Simulation summary

formula, space group, theory, remark, formation energy [eV/atom], experiment
Ti2NbMo5, I4/mmm, DFT (PBEsol), -, -0.11, -
NbRuNiAl, F-43m, DFT-LDA, doubtful: it includes the strain energy of another functional's geometry, -0.41, -
orthorhombic GeS, Pnma, MS2, doubtful: it includes the strain energy of another functional's geometry, -0.27, formation enthalpy = -69 kJ/mol (orthorhombic)
Ba4Sr3CaTe8, R-3m, PET-MAD-S 1.6 (machine-learned potential), -, -2.09, -
ZrNb2CN2, P-3m1, DFT (PBEsol), -, -1.26, -
HfPtGe, Pnma, r2SCAN+rVV10, -, -0.98, -
Sb8Se5STe6, Cm, N12, doubtful: it includes the strain energy of another functional's geometry, -0.13, -
MgTi2O4, Cmcm, hybrid DFT (HSE06), -, -2.89, -
Ag3Zn4Al4, P-1, r2SCAN+SOC, doubtful: it includes the strain energy of another functional's geometry, 0.02, -
Rb2ZnGe, Cmcm, DFT (r2SCAN), -, -0.18, -
Sc8ZnCuSe2S4, C2/m, N12, doubtful: it includes the strain energy of another functional's geometry, -1.25, -
wurtzite indium arsenide, -, PET-OMat-S (machine-learned potential), -, -0.23, InAs (F-43m): formation enthalpy = -13.5 kcal/mol (298 K)
Ir2In5, C2/c, r2SCAN+SOC, doubtful: it includes the strain energy of another functional's geometry, -0.25, -
Zr6RuSi2, P-62m, PET-MAD-S 1.6 (machine-learned potential), -, -0.61, -
NaBaAgSnS4, I-4, PET-OMat-S (machine-learned potential), -, -0.98, -
SrCa2Te3, Immm, optB88-vdW, doubtful: it includes the strain energy of another functional's geometry, -1.78, -